{"formula": "third transition state in the aqueous cleavage of the Si-C bond of SiF3-C6H5 (a cluster model of a low-k film, as made or after a plasma) by HF2⁻", "case": "3 further explicit waters, etchant at 1 mol/L, associative path; at this point: Si-C breaks and H transfer", "xc": "B3LYP-D4/C-PCM", "Si–C_LG distance (LG: leaving group) [Å]": 2.137, "imaginary frequency magnitude [cm-1]": 1252}